Simulation summary

Crystal & Space group & Case & Method & Remark & Result & measured \\
\hline
corundum-type In2O3 & R-3c, No. 167 & (0001) surface, 7.4 Å thick film & revPBE & - & ionization potential 6.3 eV & In2O3 (Ia-3): ionisation energy 8.15 eV \\
rhombohedral Sb & R-3m & (0001) surface, 3.7 Å film & GGA-PBEsol & - & average nearest-neighbor distance 2.926 Å; distance between the top and bottom atomic planes of the slab 1.538 Å; minimum interatomic distance 2.926 Å & - \\
thortveitite-type In2Ge2O7 & C2/m, No. 12 & - & DFT-LDA & doubtful: it includes the strain energy of another functional's geometry & ΔEf -1.9 eV per atom & - \\
GaTe & - & nanosheet & PET-OMat-S (machine-learned potential) & - & ΔEf -0.4 eV per atom & - \\
fcc Cu & - & (110) surface, 3.8 Å thick film & r²SCAN & doubtful: it includes the strain energy of another functional's geometry & surface formation energy 1.8 J/m^2 & Cu (Fm-3m): mean surface energy 1.7 J/m² (solid-vapor) \\
Cs2Mg2Br3I3 & P-6m2, No. 187 & - & GGA-PBEsol & - & compression modulus 13 GPa & - \\
GeSb2Te4 & R3m, No. 160 & neutral Ge interstitial (Ge(i)), supercell of 28 atoms & rev-vdW-DF2 & - & maximum change in position of a host atom 0.362 Å & - \\
CoPt2NiSi2 & R3m, No. 160 & (11-20) surface, 5.7 Å thick film & GGA-PBEsol & - & average nearest-neighbor distance 2.286 Å; distance between the top and bottom atomic planes of the slab 3.845 Å; minimum interatomic distance 2.226 Å & - \\
TaWMoN3 & P3m1, No. 156 & Ta-site Nb (NbTa), 1 out of 4 & PET-MAD-S 1.6 (machine-learned potential) & - & substitution energy -0.1 eV & - \\
AuSn2 & Fm-3m, No. 225 & (111) surface, 15.4 Å thick film & revPBE & doubtful & density of states within about 0.2 eV of the Fermi energy 0.543 states/eV per atom & - \\
Al2TeSe & - & sheet & GLLB-SC & - & directionally averaged hole effective mass (harmonic mean) 0.256 m_0 & - \\
CoCu & P-6m2 & (11-20) surface, 7.4 Å film & DFT-LDA & - & WF 4.6 eV & - \\
La3YO6 & P3m1, No. 156 & - & GGA-PBEsol & - & cell length a 3.845 Å; c 11.95 Å; theoretical density 6.530 g/cm3; average nearest-neighbor distance 2.358 Å; minimum interatomic distance 2.205 Å & - \\
InGaNSb & P3m1, No. 156 & (11-20) surface, 5.8 Å thick film & GGA-PBEsol & - & surface formation energy 0.4 J/m^2 & - \\
Fe2O3 & R-3c & (0001) surface, 8.9 Å film & GGA-PBE & - & magnetic moment 1.2 Bohr magnetons per atom & - \\
Ga6P5As & C2, No. 5 & - & GGA-PBEsol & - & calculated energy band gap 1.3 eV & - \\
Hf3N2 & C2/m & - & r²SCAN & - & calculated energy band gap 0.0 eV & - \\
CdZnS2 & P-4m2, No. 115 & - & r²SCAN & - & calculated maximum bandgap in the neighbourhood of the Fermi energy 1.925 eV; calculated energy of the lowest unoccupied state relative to the highest occupied state 1.925 eV & - \\
Pt7Au & Fm-3m & Ag substituting for Pt (next to 12 Pt), 1 in 28 & r²SCAN & - & density of states within about 0.4 eV of the Fermi energy 1.142 states/eV per atom & - \\
BiSbBr6 & C2, No. 5 & - & vdW-DF-cx & - & effective mass of electrons 0.63 m_0 & - \\
Hf4AlNbC6 & C2, No. 5 & - & GGA-PBE & - & ΔEf -0.7 eV per atom & - \\
Ta2C & - & slab cut parallel to the (10-10) plane, ≈8 Å thick, Ta → Ti substitution at the outermost Ta sites & r²SCAN & doubtful & WF 3.4 eV & - \\
PtNiGa2 & P4/mmm, No. 123 & (110) surface, 6.4 Å thick film & GGA-PBEsol & - & average nearest-neighbor distance 2.515 Å; distance between the top and bottom atomic planes of the slab 4.553 Å; minimum interatomic distance 2.417 Å & - \\
SnSiGe2O8 & P-1, No. 2 & - & GGA-PBE & - & ΔEf -1.8 eV per atom & - \\